Computed values

1. orthorhombic InGa₃PBi₃ in Amm2, No. 38: r2SCAN wavenumber of the lowest-lying optical phonon at the Brillouin zone centre (negative if imaginary) 16.76 cm^-1
2. SnHg2MgTe4 in I-4: HSE06 wavenumber of the lowest-lying optical phonon at the Brillouin zone centre (negative if imaginary) 22.98 cm^-1
3. tetragonal CaTaGe in P4/nmm, No. 129: PET-OMAD-S (machine-learned potential) wavenumber of the lowest-lying optical phonon at the Brillouin zone centre (negative if imaginary) 118.8 cm^-1
4. Ni3Al in I4/mmm: r2SCAN wavenumber of the lowest-lying optical phonon at the Brillouin zone centre (negative if imaginary) 200.8 cm^-1
5. BaLa2Ru in R3m: HSE06 wavenumber of the lowest-lying optical phonon at the Brillouin zone centre (negative if imaginary) 13.26 cm^-1
6. orthorhombic Sr₂HfO₄ in Pbam, No. 55, +1.5% biaxial strain in the (001) plane: PBEsol wavenumber of the lowest-lying optical phonon at the Brillouin zone centre (negative if imaginary) 59.27 cm^-1
7. TiNbMoIr in F-43m: SevenNet-l3i5 (machine-learned potential) wavenumber of the lowest-lying optical phonon at the Brillouin zone centre (negative if imaginary) -63.55 cm^-1
8. rhombohedral Be₂Cd₃S₃Te₂ in R3m, No. 160: r2SCAN wavenumber of the lowest-lying optical phonon at the Brillouin zone centre (negative if imaginary) 26.84 cm^-1
9. orthorhombic Cs₂HgClBr₃ in Immm, No. 71, -1% biaxial strain in the (100) plane: PBEsol wavenumber of the lowest-lying optical phonon at the Brillouin zone centre (negative if imaginary) 27.63 cm^-1, mean clamped-ion dielectric constant 3.829, polarization-averaged long-wavelength refractive index 1.957
10. orthorhombic CuGe₂Te₃ in Imm2, No. 44: PBEsol wavenumber of the lowest-lying optical phonon at the Brillouin zone centre (negative if imaginary) 60.76 cm^-1
11. monoclinic RaS₂ in C2/c, No. 15, +1.6% biaxial strain in the (001) plane, other dimensions held: HISS wavenumber of the lowest-lying optical phonon at the Brillouin zone centre (negative if imaginary) 50.63 cm^-1
12. orthorhombic Ta₅Zr in Cmmm, No. 65: PET-OMat-S (machine-learned potential) wavenumber of the lowest-lying optical phonon at the Brillouin zone centre (negative if imaginary) 52.01 cm^-1
13. D03-ordered Fe₃Al: HSE06 (remark: doubtful: the run may have ended in a false, metastable or unconverged electronic or spin state) wavenumber of the lowest-lying optical phonon at the Brillouin zone centre (negative if imaginary) 175.2 cm^-1
14. orthorhombic Sc₂Ni₂Si in Immm, No. 71: PBEsol wavenumber of the lowest-lying optical phonon at the Brillouin zone centre (negative if imaginary) 162.8 cm^-1, electron-phonon coupling constant λ 0.490, conduction-electron mean free path at room temperature 3.437 nm
15. stannite-type Cu₂CdGeTe₄, -0.8% uniaxial strain along [001]: r2SCAN wavenumber of the lowest-lying optical phonon at the Brillouin zone centre (negative if imaginary) 43.53 cm^-1
16. trigonal GaSnSe₃ in P3̄1m, No. 162: rVV10 wavenumber of the lowest-lying optical phonon at the Brillouin zone centre (negative if imaginary) 28.35 cm^-1
17. trigonal Mn₂Co in P3̄m1, No. 164: SevenNet-l3i5 (machine-learned potential) (remark: doubtful) wavenumber of the lowest-lying optical phonon at the Brillouin zone centre (negative if imaginary) 56.60 cm^-1
18. NaAuH2 in R-3m: PET-MAD-S 1.6 (machine-learned potential) wavenumber of the lowest-lying optical phonon at the Brillouin zone centre (negative if imaginary) 137.0 cm^-1
19. cubic Sc₂IrCu in Fm3̄m, No. 225, +0.8% biaxial strain in the (110) plane: MACE-MPA-0 (machine-learned potential) wavenumber of the lowest-lying optical phonon at the Brillouin zone centre (negative if imaginary) 73.40 cm^-1
20. orthorhombic CrNiIrPt in Pmmm, No. 47: r2SCAN wavenumber of the lowest-lying optical phonon at the Brillouin zone centre (negative if imaginary) 115.2 cm^-1
21. tetragonal B₂NAs in P4̄m2, No. 115, +0.8% uniaxial strain along [001]: PBEsol wavenumber of the lowest-lying optical phonon at the Brillouin zone centre (negative if imaginary) 306.6 cm^-1
22. tetragonal SrFeCoSi₂ in I4̄m2, No. 119: HSE06 wavenumber of the lowest-lying optical phonon at the Brillouin zone centre (negative if imaginary) 146.0 cm^-1
23. BaCa2S3 in Immm: LDA wavenumber of the lowest-lying optical phonon at the Brillouin zone centre (negative if imaginary) 90.39 cm^-1
24. MgCd3S4 in P3m1: PBEsol wavenumber of the lowest-lying optical phonon at the Brillouin zone centre (negative if imaginary) 34.87 cm^-1, direction-averaged lattice contribution to the thermal conductivity at room temperature 9.841 W/(m K), phonon thermal conductivity perpendicular to the c-axis at room temperature 11.15 W/(m K), mean κ_lat of the monoisotopic crystal at room temperature 10.21 W/(m K)